formula & space group & case & functional & result \\
\hline
wurtzite AlN & #186 & N interstitial (N_i), net charge 0, electron spin 1/2, roughly Cs local symmetry & DD-PBE0 on HSE06 geometries & total spin-up minus spin-down population of the Al atoms 0.06 electrons; total spin-up minus spin-down population of the N atoms 0.94 electrons \\
alpha-Al2O3 & R-3c & C on O's site, charge +3, spin 1/2, about C1 symmetry & DD-PBE0 on HSE06 geometries & total spin-up minus spin-down population of the Al atoms 0.10 electrons; total spin-up minus spin-down population of the C atoms 0.63 electrons; total spin-up minus spin-down population of the O atoms 0.27 electrons \\